Simulation summary

When the reaction Ti(N(CH3)2)3(Cp)* → Ti(cyclo[CCHCHCHCH])(N(CH3)2)3* + H* on Si/Ti-terminated C54-TiSi2(131) (axes a < b < c) is calculated with rev-vdW-DF2 (remark: this method missed its lab check; an adsorbate's ring lies on the surface, and has nearly left its metal; the barrier may be too low, as DFT didn't follow the whole path), the activation barrier from the adsorbed reactant is 0.15 eV.
When an O atom (bonded to 2 In and 1 Ga; to 3 In and 1 Ga without the defect; 3.22 Å from the defect) at an O vacancy holding one H (charge +1; as H on metal; the missing O was bonded to 2 Ga and 1 Zn; nearest metals Ga at 1.8 Å, Zn at 1.9 Å, Ga at 2.8 Å, Ga at 3.2 Å and In at 3.5 Å) in non-crystalline In–Ga–Zn oxide with [In]:[Ga]:[Zn] = 10:1:1 is calculated with HSE06 on r²SCAN geometries (remark: such values missed their lab check; a learned potential made the glass), the quadrupole coupling C_Q of ¹⁷O is 4.69 MHz.
We ran r²SCAN ΔSCF on HSE06 geometries on an In atom (bonded to 5 O at 2.02 to 2.15 Å; 4.2 Å from the defect's centre; 4.7 Å into the amorphous InGaZnO4 from the interface) at interstitial O (charge +1; spin moment 1 μB; 2.7 Å into the amorphous InGaZnO4 from the interface) in a stack of a-SiO<sub>2</sub>/a-InGaZnO<sub>4</sub> stack (remark: atoms' shifts narrowly missed their lab check; one small model of the interface; the mean of any spin-split line; includes a wider rearrangement of the stack) and found that its core-level In 3d binding-energy shift (relative to the same atom without the defect) is 0.14 eV.
When an ordered monolayer of the carboxylic acid C9H18O2 (R-COOH → RCOO* + H*, R = octyl, H* on a surface anion) on adsorbate-free RuO<sub>2</sub>(110) (molecules packed at 3.4 per nm², 2 to a cell) is calculated with r²SCAN+rVV10 on rev-vdW-DF2 geometries (remark: not checked against measurements; r2SCAN+rVV10's magnetism here may be an artefact; without spin, though the layer may be magnetic), the reaction energy per molecule (from the uncoated surface and the gas, negative if favourable) is -3.11 eV.
When the elementary step Si<sub>3</sub>H<sub>8</sub>* → SiH<sub>3</sub>SiH<sub>2</sub>SiH<sub>2</sub>* + H* on the Si termination of tetragonal WSi<sub>2</sub>(112) at 14.5 nm⁻² F precoverage (1.24 nm² of surface per periodic cell) is calculated with RPBE//rev-vdW-DF2 (remark: the layer has a lower arrangement that the search missed; the surface itself rearranges; counts from the reactant's rearranged layer; the top may be too high, as its layer is in a higher form than the reactant's; may include a further rebuilding of the surface; it binds differently on the clean surface), the energy of the transition state less that on the clean surface, both relative to the gas is 1.92 eV.
We ran HSE06 hybrid DFT on an N vacancy near the interface of pseudomorphic Al0.5Ga0.5N on GaN(0001) (6.1 Å into the Al0.5Ga0.5N from interface 1, the Ga face, (0001), of GaN against Al0.5Ga0.5N, at a site bonded to 2 Al + 2 Ga, Fermi level at the VBM of GaN, against N2 molecules) (remark: one site in one model; not checked against measurements) and found that its formation energy (charge +3) is 0.65 eV, its formation energy (charge +2) is 1.24 eV, its formation energy (charge +1) is 1.75 eV, its formation energy (charge 0) is 5.05 eV and its formation energy (charge -1) is 8.61 eV.
When a Zn atom (bonded to 3 O; 3.48 Å from the defect) at an O vacancy (charge +2; the missing O was bonded to 2 Ga and 1 Zn; nearest metals Ga at 2.1 Å, Zn at 2.6 Å, Zn at 3.0 Å, Ga at 3.3 Å and Zn at 3.4 Å) in Ga-Zn-O in the amorphous phase (Ga:Zn at. ratio 1:5) is calculated with r2SCAN meta-GGA (remark: not checked against measurements; a learned potential made the glass; without the cell's charged background, about 0.2 eV higher per unit of positive charge; with the core hole its sign may differ), the initial-state Zn 1s binding-energy shift (relative to its element's mean in the defect-free film) is 0.59 eV and the initial-state Zn 1s binding-energy shift (relative to the same atom without the defect) is -0.09 eV.
When a Cl-for-O substitution neighboring a La-for-Zr substitution in baddeleyite (ZrO<sub>2</sub>) (charge +1, spin 1/2, on the O site with 3 Zr at a mean 2.09 Å, about C1 symmetry, nucleus: Zr with 6 O at 2.04 to 2.23 Å and 1 Cl at 2.60 Å, 4.94 Å from the atom with the most spin) is calculated with HSE06 hybrid DFT (remark: this charge is never the stable one), the quadrupole coupling eQVzz/h of ⁹¹Zr is -45.7 MHz, the field-gradient asymmetry η is 0.35, the net spin on the atom (in its Voronoi cell) is 0.016 electrons, the net s spin on the atom (in its PAW sphere) is 0.002 electrons, the net p spin on the atom (in its PAW sphere) is 0.002 electrons and the net d spin on the atom (in its PAW sphere) is 0.005 electrons.
When the recoil ejection of Zn from the surface of bare wz-ZnO(10-10) (PKA: Zn with 3 Zn–O bonds to the surface, depth from topmost atom: 0.34 Å, direction: outward normal, cell: 1.34 nm², temperature: 0 K) is calculated with r²SCAN molecular dynamics (remark: not checked against measurements), the threshold recoil energy is 9.59 eV and the ratio of the threshold recoil energy to the frozen-atom removal energy is 1.49.
We ran RPBE on rescaled r²SCAN geometries on Ar trapped at a vacancy of Sc in ScAl (space group Pm-3m) (Ar next to 8 Al and 6 Sc, including the vacancy's formation, Ar taken from Ar gas, removed Sc referred to the pure element) (remark: not checked against measurements) and found that its solution energy (without zero-point energy) is 4.99 eV and its solution energy (with zero-point energy from r2SCAN) is 5.01 eV.
We ran rev-vdW-DF2 on Al(CH3)3 adsorbed on Mo(110) precovered with 4.5 N(CH3)2 per nm² (1.12 nm² cell) (remark: a rough estimate, and no saddle) and found that its energy to press the molecule through the layer, relative to the gas is 0.73 eV.
When the reaction Si-H* + AlMe2Cl → Si-Me* + AlHMeCl (ligand's swap with surface hydrogen) on Si(100)-2×1 fully terminated by H–Si–Si–H dimers (calculated in a cell of 1.18 square nanometers) is calculated with r²SCAN+rVV10 (remark: its k-points omit Γ, so the gap may be too wide), the highest occupied level of the slab (before the step, relative to vacuum) is -5.25 eV, the lowest unoccupied level of the slab (before the step, relative to vacuum) is -3.56 eV and the highest occupied level of the slab (after the step, with any gaseous product gone, relative to vacuum) is -5.09 eV.
When the reaction SiH2Cl2* → SiHCl2* + H* on Co/Si-terminated CoSi(100) precovered with 1.9 (Cp) per nm² (1.56 nm² cell) is calculated with harmonic transition-state theory on r²SCAN+rVV10//rev-vdW-DF2 (remark: the same calculation in rev-vdW-DF2 missed its lab check on clean surfaces' barriers; the slab's lower magnetic state isn't used), the log10 of the forward rate constant in s⁻¹ (200 °C) is 10.7, the log10 of the forward rate constant in s⁻¹ (300 °C) is 11.2, the log10 of the forward rate constant in s⁻¹ (400 °C) is 11.5, the log10 of the backward rate constant in s⁻¹ (300 °C, per site at unit coverages) is 9.6 and the log10 of the reaction probability per collision from the gas (300 °C, if the layer doesn't block it) is 0.0.
When a C atom (in C2H5; bonded to 3 H and C, and to Co of the surface) of the adsorbed product of the step ZnEt2 → ZnEt* + Et* on uncovered (0001) face of cobalt (adsorption density 1.19 nm⁻²) is calculated with r²SCAN+rVV10 (remark: the product may have lower forms), the shortest bond length C-H is 1.09 Å, the longest bond length C-H is 1.13 Å, the bond length C-C is 1.53 Å, the bond length C-Co (to the surface) is 2.36 Å and the height above the adsorbate-free surface's top heavy atom is 2.5 Å.
When a F-for-O substitution neighboring a Hf-for-Ge substitution in alpha-quartz GeO<sub>2</sub> (space group P3<sub>1</sub>21) (charge 0, spin 1/2, about C1 symmetry, nucleus: Hf with 3 O at 1.90 to 1.93 Å and 1 F at 1.97 Å, part of the defect, 3.17 Å from the atom with the most spin) is calculated with HSE06 hybrid DFT (remark: this charge is never the stable one; the isotropic part lacks core polarization), the isotropic ¹⁷⁷Hf hyperfine coupling a is 44.8 MHz and the axial ¹⁷⁷Hf hyperfine coupling b (A∥ = a + 2b) is 4.95 MHz.
We ran harmonic transition-state theory on rev-vdW-DF2 on the surface reaction Ni(CH<sub>2</sub>CHCH<sub>2</sub>)<sub>2</sub>* → Ni(CH<sub>2</sub>CHCH<sub>2</sub>)(CH<sub>2</sub>CHCH)* + H* on the Ni-terminated δ-Ni<sub>2</sub>Si(100) surface (axes b < a < c) (remark: this method missed its lab check on barriers) and found that its log10 of the forward rate constant in s⁻¹ (200 °C) is 6.2, its log10 of the forward rate constant in s⁻¹ (300 °C) is 7.4 and its log10 of the forward rate constant in s⁻¹ (400 °C) is 8.2.
We ran ωB97X-D3(BJ) on the transition state of the gas-phase ligand exchange TaH3Cp2 + Zn(C2H5)2 → TaH2(C2H5)Cp2 + ZnH(C2H5) (singlet PES) and found that its magnitude of the imaginary frequency is 64 cm-1, its Ta-Zn distance (additional bond between the two reactants) is 2.68 Å, its Ta-Zn Mayer bond order (additional bond between the two reactants) is 0.31, its H-Zn distance (additional bond between the two reactants) is 1.75 Å, its H-Zn Mayer bond order (additional bond between the two reactants) is 0.45 and its total Hirshfeld charge on the first reactant's atoms is 0.00 e.
We ran CCSD(T)//ωB97X-D3(BJ) on the gas-phase dissociative ionization e⁻ + LaCl3(NCMe) → LaCl3⁺ + MeCN + 2 e⁻ (NCMe: acetonitrile) (remark: not checked against measurements) and found that its thermochemical threshold energy at 0 K is 11.35 eV.
We ran LDA on r²SCAN+rVV10 geometries on a short-circuited Ir(111)/Hf<sub>0.5</sub>Zr<sub>0.5</sub>O<sub>2</sub>(111)/Ir(111) capacitor with the film in the ferroelectric Pca2_1 phase (ferroelectric: ordered alloy, 10 cation layers, single domain, electrodes: FCC Ir strained to the ferroelectric, interfaces: abrupt, polarization reference: cubic fluorite) (remark: not checked against measurements) and found that its out-of-plane electric field in the film (negative if it opposes the polarization) is 0.5 MV/cm.
We ran HSE06 hybrid DFT on Ga_As near the Al<sub>2</sub>O<sub>3</sub>/In<sub>0.5</sub>Ga<sub>0.5</sub>As(110) interface (at 3.1 Å into In<sub>0.5</sub>Ga<sub>0.5</sub>As off interface 1, the In<sub>0.5</sub>Ga<sub>0.5</sub>As (110) upper face bordering Al<sub>2</sub>O<sub>3</sub>, with bonds to 2 Ga and 2 In) (remark: one site in one model; a metastable level; this method missed its lab check) and found that its transition level above valence band of In0.5Ga0.5As (+2/+1) is 0.07 eV, its transition level below conduction band of In0.5Ga0.5As (+2/+1) is 0.45 eV, its transition level above valence band of amorphous Al2O3 (+2/+1) is 4.15 eV and its transition level below conduction band of amorphous Al2O3 (+2/+1) is 1.29 eV.
When the etch step *Ga + *NH2 + HBr(g) → *Ga-Br + NH3(g) (HBr turning NH2 into NH3; once the site has reacted with 2 HBr) on clean (10-10) facet of GaN (computational cell spanning 0.99 nm² in the surface plane) is calculated with r²SCAN+rVV10 (remark: not checked against measurements), the reaction energy (from the separated reactants to the separated products) is 0.33 eV.
We ran r2SCAN meta-GGA on Ga on Sb's site next to interstitial H in zinc-blende GaSb (space group F-43m) (charge -1, Cs but nearly C3v symmetry) and found that its bond length H-Ga (the shortest at the defect, 64-site cell, one k-point) is 1.623 Å and its net spin moment is 0 μB.
When the band of the N-H stretch of NH bonded to Hf and Si (one mode per cell) at the reacting site after the step N-H* + Hf(NMe2)4 → N-Hf(NMe2)3* + HNMe2 on amorphous Si<sub>3</sub>N<sub>4</sub> at surface coverages of 4.3 nm⁻² for NH<sub>2</sub> and 4.3 nm⁻² for NH (cell covering 1.2 square nanometres) is calculated with r²SCAN+rVV10 (remark: such values missed their lab check in r2SCAN+rVV10; one small patch, and a learned potential made the glass; the product may have lower forms), the harmonic wavenumber is 3458 cm-1, the anharmonic wavenumber (Morse estimate) is 3300 cm-1 and the harmonic wavenumber with D in place of H is 2525 cm-1.
When substitutional Al on the Si site near the interface of SiO<sub>2</sub> on the polar faces of Al<sub>0.25</sub>Ga<sub>0.75</sub>N (5.9 Å inside a-SiO<sub>2</sub>, from interface 1, the metal face (0001) of Al<sub>0.25</sub>Ga<sub>0.75</sub>N against SiO<sub>2</sub>, at a 4-fold O-coordinated site) is calculated with HSE06 hybrid DFT (remark: one site in one model; this method missed its lab check), the vertical level above valence band of Al0.25Ga0.75N (charge 0 to -1) is 2.32 eV, the relaxation energy after the vertical transition (charge 0 to -1) is 1.68 eV, the vertical level above valence band of Al0.25Ga0.75N (charge -1 to 0) is 0.00 eV, the relaxation energy after the vertical transition (charge -1 to 0) is 0.63 eV and the mass-weighted displacement ΔQ between the charge states (0/-1) is 4.2 amu^½ Å.